Ta2Ge3 (C2/m); r2SCAN; average of the 12 shortest interatomic distances from the Ge site 2.882 Å